Crystal  System  Method  Remark  Result
O vacancy with 2 of its neighboring O swapped for 2 N, near the a-HfO2/a-SiO2 interface  z = 1.2 Å into amorphous HfO2, with z = 0 at interface 1  DFT-HSE06  one site in one model  net spin magnetic moment in charge state -2 0.00 μB
silicon vacancy (V_Si) in the vicinity of the Si(111)-SiO2 interface  4.0 Å deep on the Si side of interface 1, 4 Si bonds at the site  DFT-HSE06  one site in one model  net spin magnetic moment in charge state 0 0.00 μB; shortest Si-Si distance across the vacancy in charge state 0 2.77 Å
H interstitial near the interfaces of Hf0.5Zr0.5O2 on SiO2 on Si(001)  3.1 Å into the amorphous Hf0.5Zr0.5O2 from interface 2, the first interface of SiO2 with Hf0.5Zr0.5O2, bonded to 1 O at charge +1, bonded to 2 Hf + 1 Zr at charge -1  DFT-HSE06  one site in one model  net spin magnetic moment in charge state +1 0.00 μB; length of the shortest bond formed by the H atom, with O, charge state +1 0.975 Å; IAO atomic charge of H for the defect in charge state +1 0.37 e
Ag substitutional at the Mo site of freestanding single-layer 2H-MoSe2  -  DFT-HSE06  such sites, shapes and spins missed their lab check  total spin magnetisation (q = -1) 4 μB; d(Ag–Se) to the nearest neighbour at q = -1 2.59 Å; Ag Bader charge, charge state -1 0.33 e; d(Ag–Se) to the nearest neighbour at q = -2 2.57 Å; Ag Bader charge, charge state -2 0.33 e
adatom of Zr on free-standing monolayer ZrNCl (β)  -  DFT-HSE06  the same atoms are lower as another defect; the spin is unsure; a carrier spreads over the cell; such sites, shapes and spins missed their lab check  total spin magnetisation (q = 0) 2 μB
a regular Si atom (as a self-trapping site) near the interface of HfO2/nitrided SiO2 on Si(001)  1.1 Å into the amorphous SiO2 from interface 3, the second interface of SiO2 with HfO2, at a site bonded to 2 N + 2 O  DFT-HSE06  one site in one model  net spin magnetic moment in charge state 0 0.00 μB
an O vacancy with added H near the interface of amorphous SiO2 on β-Ga2O3(-201)  1.0 Å into the β-Ga2O3 from interface 1  DFT-HSE06  one site in one model; the passivant doesn't stay bonded at the defect; its depth differs with its charge  net spin magnetic moment in charge state +2 1 μB; length of the shortest bond formed by the H atom, with O, charge state +2 0.982 Å; IAO atomic charge of H for the defect in charge state +2 0.37 e; highest Hirshfeld atomic spin density, on Ga, q = +2 0.16 μB
N vacancy with added H and F near the interface of Si3N4 on the polar faces of GaN  1.2 Å deep in a-Si3N4 on Ga-face GaN (0001), interface 1  DFT-HSE06  one site in one model  net spin magnetic moment in charge state +1 0.00 μB
an O vacancy with added Cl near the interface of Al2O3 on Al0.25Ga0.75N(0001)  0.8 Å into the amorphous Al2O3 from interface 1, the Ga face, (0001), of Al0.25Ga0.75N against Al2O3  DFT-HSE06  one site in one model  net spin magnetic moment in charge state +1 0.00 μB; length of the shortest bond formed by the Cl atom, with Ga, charge state +1 2.217 Å; IAO atomic charge of Cl for the defect in charge state +1 0.00 e
substitutional molybdenum on the tungsten sublattice of a suspended 2H-WS2 monolayer at 2% compressive biaxial strain  -  DFT-HSE06  such sites, shapes and spins missed their lab check  total spin magnetisation (q = 0) 0.0 μB; d(Mo–S) to the nearest neighbour at q = 0 2.38 Å; Mo Bader charge, charge state 0 1.25 e; total spin magnetisation (q = -1) 1 μB; d(Mo–S) to the nearest neighbour at q = -1 2.37 Å; Mo Bader charge, charge state -1 1.23 e
interstitial C near the interface of nitrided SiO2 on the polar faces of 4H-SiC  5.9 Å into the 4H-SiC from interface 1, the Si face, (0001), of 4H-SiC against nitrided SiO2, bonded to 1 C + 2 Si at charge +2, bonded to 1 C + 3 Si at charge -2  DFT-HSE06  one site in one model  net spin magnetic moment in charge state +2 0.00 μB; minimum bond length at the C atom (C–C bond), charge state +2 1.258 Å; IAO atomic charge of C for the defect in charge state +2 -0.27 e
N_O-H complex near the a-HfO2/a-In3GaZn2O8 interface  z = 2.6 Å into amorphous In3GaZn2O8, with z = 0 at interface 1  DFT-HSE06  one site in one model  net spin magnetic moment in charge state +2 0.00 μB
Mo on Al's site near the interface of amorphous Al2O3 on amorphous InGa3Zn2O8  0.0 Å into the amorphous InGa3Zn2O8 from interface 1, at a site bonded to 5 O  DFT-HSE06  one site in one model  net spin magnetic moment in charge state +1 2 μB; length of the shortest bond formed by the Mo atom, with O, charge state +1 1.878 Å; IAO atomic charge of Mo for the defect in charge state +1 1.60 e; highest Hirshfeld atomic spin density, on Mo, q = +1 1.56 μB
N_O point defect close to the interface of amorphous Al2O3 on amorphous In3GaZn2O8  interface 1, depth 0.1 Å into a-In3GaZn2O8, CN(Al) = 1, CN(Ga) = 1, CN(In) = 1  DFT-HSE06  one site in one model  net spin magnetic moment in charge state -1 0.00 μB; length of the shortest bond formed by the N atom, with Ga, charge state -1 1.866 Å; IAO atomic charge of N for the defect in charge state -1 -0.97 e
H interstitial near the amorphous HfO2/monolayer MoS2 interface  depth of 0.5 Å in amorphous HfO2 from interface 2, 1 O neighbor(s) in charge state +1, 1 S neighbor(s) in charge state -1  HSE06+D3(BJ)  one site in one model  net spin magnetic moment in charge state +1 0.00 μB; length of the shortest bond formed by the H atom, with O, charge state +1 0.961 Å; IAO atomic charge of H for the defect in charge state +1 0.36 e
S atom substituted for the As of an As dangling bond backed by one As, one Ga and one In, near the interface of Al2O3 on As-terminated In0.5Ga0.5As(001)  within In0.5Ga0.5As at 1.3 Å from interface 2, formed by Al2O3 and the lower In0.5Ga0.5As(001) surface terminated by arsenic  DFT-HSE06  one site in one model  net spin magnetic moment in charge state -2 0.00 μB; length of the shortest bond formed by the S atom, with Ga, charge state -2 2.255 Å; IAO atomic charge of S for the defect in charge state -2 -0.42 e
Al-substituted Ge dangling-bond site (two Ge and one O back-bonds) near the GeO2/Ge(001) interface  depth in Ge = 0.8 Å, relative to interface 1  DFT-HSE06  one site in one model  net spin magnetic moment in charge state 0 0.00 μB; length of the shortest bond formed by the Al atom, with O, charge state 0 1.698 Å; IAO atomic charge of Al for the defect in charge state 0 0.86 e
B on Si's site with added H near the interface of SiO2 on Si0.75Ge0.25(001) strained to Si  located in Si0.75Ge0.25, interface 1 at a distance of 3.5 Å  DFT-HSE06  one site in one model; its depth differs with its charge  net spin magnetic moment in charge state -2 0.00 μB
As on Se's site in free-standing monolayer GaSe  -  DFT-HSE06  such sites, shapes and spins missed their lab check  total spin magnetisation (q = +1) 0.0 μB; d(As–Ga) to the nearest neighbour at q = +1 2.40 Å; As Bader charge, charge state +1 -0.52 e; total spin magnetisation (q = 0) 1 μB; d(As–Ga) to the nearest neighbour at q = 0 2.42 Å; As Bader charge, charge state 0 -0.59 e
CH on Se's site in free-standing monolayer 1T-SnSe2  -  DFT-HSE06  such sites, shapes and spins missed their lab check  total spin magnetisation (q = +2) 1 μB; total spin magnetisation (q = +1) 0.0 μB; total spin magnetisation (q = 0) 1 μB; total spin magnetisation (q = -1) 0.0 μB
oxygen vacancy with incorporated nitrogen near the interface between amorphous Al2O3 and the amorphous InGaZnO4 beneath it  z = 2.4 Å into amorphous InGaZnO4, with z = 0 at interface 1  DFT-HSE06  one site in one model  net spin magnetic moment in charge state +5 0.00 μB; length of the shortest bond formed by the N atom, with O, charge state +5 1.228 Å; IAO atomic charge of N for the defect in charge state +5 0.38 e
oxygen vacancy with incorporated sulfur near the interface between amorphous La2O3 and the amorphous SiO2 beneath it  z = 0.5 Å into amorphous La2O3, with z = 0 at interface 1  DFT-HSE06  one site in one model  net spin magnetic moment in charge state +2 0.00 μB; length of the shortest bond formed by the S atom, with O, charge state +2 1.638 Å; IAO atomic charge of S for the defect in charge state +2 0.22 e
V_O + 2 F near the a-SiO2/a-InGaZnO4 interface  z = 6.3 Å into amorphous InGaZnO4, with z = 0 at interface 2  DFT-HSE06  one site in one model; its depth differs with its charge  net spin magnetic moment in charge state 0 0.00 μB
an extra W atom in amorphous SiOₓ with x = 1.5  charge +1, mean over cells  DFT-r2SCAN  the glass is a bond-switching model  M_tot at the migration IS 2 μB; d_NN(W) in the initial state of migration 2.09 Å; initial-state strain energy of the glass matrix for migration 5.06 eV